Relaxed structures from a DFT study of Ti at the Σ9 (221)[1-10] symmetric tilt grain boundary in bcc Mo

They can include metastable forms and reference structures, such as a clean host or a free molecule. Learned potentials proposed many of the starting structures, and made any amorphous part.

A bicrystal and its third vector (Mo143Ti), relaxed in r2SCAN:
144
Lattice="6.6838 6.6838 -0.0086 -6.6838 6.6838 -0.0086 -0.0001 -0.0331 25.7051" pbc="T T T"
Mo -2.229 5.869 0.531
Mo 2.228 5.874 0.522
Mo -2.228 11.037 0.541
Mo 2.228 11.037 0.549
Mo 0 12.553 0.523
Mo -0.001 4.353 0.558
Mo -2.227 2.845 0.973
Mo 2.228 2.847 0.963
Mo -0.002 9.528 0.964
Mo -0.001 1.432 1.792
Mo -2.227 8.115 1.774
Mo 2.228 8.117 1.783
Mo -4.456 6.607 2.286
Mo 0 6.607 2.287
Mo 4.456 6.607 2.278
Mo -2.228 5.033 2.84
Mo 2.228 5.033 2.83
Mo 0 11.717 2.832
Mo -2.229 10.273 3.242
Mo 0 3.589 3.259
Mo 2.228 10.274 3.251
Mo -4.456 8.791 3.796
Mo 0 8.791 3.806
Mo 4.455 8.791 3.806
Mo -0.001 0.638 4.374
Mo -2.227 7.322 4.357
Mo 2.228 7.323 4.366
Mo -4.456 5.819 4.883
Mo 0 5.819 4.883
Mo 4.456 5.819 4.874
Mo -2.228 4.332 5.4
Mo 2.228 4.333 5.389
Mo -0.001 11.015 5.391
Mo -0.001 2.845 5.925
Mo -2.228 9.529 5.908
Mo 2.228 9.529 5.917
Mo -4.456 8.047 6.429
Mo 0.002 8.048 6.439
Mo 4.453 8.048 6.439
Mo -2.227 6.555 6.982
Mo 2.228 6.555 6.973
Mo -0.001 13.238 6.973
Mo -4.456 5.074 7.51
Mo -0.001 5.074 7.505
Mo 4.456 5.074 7.497
Mo -2.23 3.58 8.024
Mo 2.228 3.58 8.008
Mo 0.001 10.264 8.016
Mo -0.004 2.103 8.539
Mo -2.225 8.787 8.522
Mo 2.228 8.79 8.542
Mo -4.456 7.293 9.058
Mo 0.003 7.295 9.075
Mo 4.452 7.295 9.075
Mo -2.227 5.813 9.597
Mo 2.228 5.812 9.587
Mo -0.002 12.497 9.588
Mo -2.231 11.015 10.135
Mo 2.228 11.027 10.146
Mo 0.003 4.331 10.152
Mo 2.228 2.852 10.637
Mo -2.236 2.859 10.671
Mo 0.008 9.543 10.662
Mo -2.226 8.113 11.035
Mo -0.003 1.429 11.052
Mo 2.228 8.106 11.068
Mo -4.456 6.502 11.74
Mo 0 6.485 11.745
Mo 4.455 6.485 11.736
Mo -2.204 5.033 12.091
Mo 2.228 5.001 12.06
Mo -0.024 11.717 12.082
Mo -0.005 0.772 13.383
Mo -2.191 2.251 13.412
Mo 2.227 2.277 13.404
Mo 2.227 7.43 13.391
Mo -2.224 7.456 13.366
Mo -0.038 8.935 13.403
Ti 2.227 10.456 13.539
Mo 0.009 3.777 13.843
Mo -2.238 10.461 13.826
Mo 2.227 5.169 14.643
Mo -0.022 11.874 14.648
Mo -2.207 5.19 14.656
Mo -4.456 6.672 15.11
Mo -0.005 6.681 15.13
Mo 4.46 6.681 15.13
Mo 0.01 1.58 15.705
Mo -2.239 8.264 15.688
Mo 2.227 8.263 15.688
Mo -2.243 3.026 16.104
Mo 2.227 3.022 16.116
Mo 0.014 9.709 16.096
Mo -4.456 4.508 16.659
Mo 0.004 4.504 16.675
Mo 4.451 4.504 16.666
Mo -2.226 5.973 17.228
Mo 2.227 5.982 17.213
Mo -0.003 12.657 17.219
Mo -4.456 7.477 17.723
Mo -0.005 7.478 17.73
Mo 4.46 7.478 17.73
Mo -2.226 8.963 18.236
Mo 2.227 8.964 18.244
Mo -0.003 2.279 18.254
Mo -2.227 3.767 18.778
Mo 2.227 3.766 18.779
Mo -0.002 10.451 18.769
Mo -4.456 5.25 19.295
Mo 0.002 5.249 19.299
Mo 4.453 5.249 19.291
Mo 0 0.056 19.839
Mo -2.229 6.74 19.822
Mo 2.227 6.742 19.83
Mo -4.456 8.221 20.343
Mo 0 8.221 20.352
Mo 4.455 8.221 20.352
Mo -0.002 3.032 20.878
Mo -2.226 9.715 20.861
Mo 2.227 9.716 20.865
Mo -2.23 4.508 21.387
Mo 2.227 4.508 21.383
Mo 0.001 11.192 21.378
Mo -4.456 6.003 21.943
Mo -0.001 6.004 21.942
Mo 4.456 6.004 21.933
Mo -2.228 7.48 22.434
Mo 2.227 7.48 22.443
Mo -0.001 0.797 22.452
Mo -2.228 2.276 23.018
Mo 2.227 2.277 23.01
Mo 0 8.96 23.01
Mo -0.001 3.759 23.501
Mo -2.228 10.442 23.483
Mo 2.227 10.443 23.49
Mo -2.227 5.182 23.908
Mo 2.227 5.183 23.9
Mo -0.002 11.866 23.9
Mo -4.456 6.805 24.609
Mo -0.001 6.809 24.62
Mo 4.456 6.809 24.62
Mo 0.001 1.592 24.928
Mo -2.23 8.276 24.911
Mo 2.227 8.279 24.919
